Simulation summary

Within r²SCAN+rVV10 with HSE06 band edges, PbI2 on MoSi2N4 (remark: this method failed a lab check: barrier for holes) is found to have a hole barrier from MoSi$_{2}$N$_{4}$ into PbI$_{2}$ of 0.823 eV.

Within r²SCAN+rVV10, Ni (001) deposited on ThO$_{2}$ (111) is found to have an interfacial distance of 1.76 Å.

Sn/CdSe (000$\bar{1}$) was studied in r2SCAN, where its interfacial energy per unit area (γ$_{int}$) equals 0.279 J/m2.

a P$_{0.7}$Hf$_{0.3}$O$_{2.35}$ gate dielectric on GaN was studied in r2SCAN (remark: a learned potential made the glass), where its density of the insulating layer equals 3.31 g/cm^3 and its optical permittivity of the dielectric equals 2.28.

CdF$_{2}$ (111) contacted by ScNi$_{2}$ (111), coincidence cell 2 was studied in r²SCAN+rVV10 with HSE06 band edges (remark: this method failed a lab check: a barrier's change between two metals on one substrate), where its Schottky barrier to the conduction band equals -0.0622 eV and its Schottky barrier to the valence band equals 5.29 eV.

Within r²SCAN with HSE06 band edges, Ti$_{2}$AlN/BeTe (110) (remark: this method failed a lab check: a barrier's change between two contacts on one III–V crystal; this method failed a lab check: a barrier's change between two nitrides or other such compounds on Si or Ge) is found to have a Schottky barrier to the conduction band of 1.69 eV and a Schottky barrier to the valence band of 0.716 eV.

TaCoSi (Pnma) was studied in r2SCAN, where its net magnetization equals 0.0 Bohr magnetons per atom.

a TbZn (100)/KF (100) junction was studied in r²SCAN+rVV10, where its shortest distance across the interface equals 2.11 Å and its interface dipole equals 2.21 eV.

Within r²SCAN+rVV10, a CuTe (001)/TaO$_{2}$ (100) junction is found to have a W$_{sep}$ of 0.254 J/m2, a shortest distance across the interface of 3.23 Å and a work function of CuTe minus that of TaO$_{2}$ of -0.0582 eV.

a DyH$_{2}$ (110)/hexagonal GaN (11$\bar{2}$0) junction, coincidence cell 3 was studied in r²SCAN+rVV10 (remark: this method failed a lab check: work of separation), where its W$_{sep}$ equals 1.59 J/m2.

trigonal NbTiNH (P3m1) was studied in r2SCAN, where its relative mass increase Δm/m$_{0}$ for the first Mg uptake step equals 0.9 %.

Fm-3m LiCl(100) on Pm-3m Ca3BiN(110), fit 2 was studied in r²SCAN+rVV10, where its W$_{sep}$ equals 0.483 J/m2, its shortest distance across the interface equals 1.98 Å and its interface dipole equals 0.629 eV.

a Ti$_{5}$Si$_{3}$ (10$\bar{1}$0)/NbFeSb (110) junction was studied in r²SCAN+rVV10 (remark: this method failed a lab check: work of separation), where its W$_{sep}$ equals 3.95 J/m2.

Within r²SCAN+rVV10 with HSE06 band edges, the HfO$_{2}$ (010) (Pbca)/LiC (011) interface is found to have a hole barrier from HfO$_{2}$ into LiC of -0.625 eV and an electron barrier from LiC into HfO$_{2}$ of 0.741 eV.

B$_{6}$P (10$\bar{1}$1) contacted by Zr (10$\bar{1}$1) was studied in r²SCAN+rVV10 with HSE06 band edges (remark: this method failed a lab check: a barrier's change between two metals on one substrate), where its Schottky barrier to the conduction band equals 0.730 eV and its Schottky barrier to the valence band equals 2.47 eV.

Within r²SCAN+rVV10 with HSE06 band edges, BaSnO$_{3}$ (100) contacted by Ti (0001), coincidence cell 2 (remark: this method failed a lab check: a barrier's change between two metals on one substrate) is found to have a Schottky barrier to the conduction band of -0.756 eV and a Schottky barrier to the valence band of 3.34 eV.

Within r2SCAN, hexagonal hafnium tantalum aluminum carbide (Hf$_{4}$Ta$_{2}$AlC$_{5}$) (P6$_{3}$/mmc) is found to have a V/N of 13 Å^3/atom.

Ir(001) on CaWO4(001) (scheelite structure) was studied in r²SCAN+rVV10, where its interfacial distance equals 1.87 Å.

Within HSE06+SOC, the interface of GaN with Al$_{0.875}$In$_{0.125}$N (substrate: AlN(0001)) (remark: this method failed a lab check: barrier for holes) is found to have a hole barrier from GaN into Al0.875In0.125N of 0.542 eV.

Within r²SCAN+rVV10 with HSE06 band edges, the MgO (100)/Rh$_{2}$S$_{3}$ (100) interface is found to have a hole barrier from MgO into Rh$_{2}$S$_{3}$ of -1.87 eV and an electron barrier from Rh$_{2}$S$_{3}$ into MgO of 3.68 eV.

Within r²SCAN+rVV10, BL AlOCl (remark: this method failed a lab check: normal stiffness) is found to have an interlayer normal stiffness of 47.6 GPa/nm.

an YN (100)/In$_{2}$O$_{3}$ (100) junction was studied in r²SCAN+rVV10, where its shortest distance across the interface equals 2.10 Å.

Within LDA, the (131) facet of orthorhombic Zr-Ni-Be compound ZrNi$_{3}$Be$_{2}$ (Cmmm) (spin polarization neglected) is found to have a surface formation energy of 2.5 J/m2.

Within r²SCAN+rVV10, a Pt$_{3}$Si (110)/monoclinic ZrO$_{2}$ (110) junction is found to have a shortest distance across the interface of 1.69 Å and an interface dipole of 1.80 eV.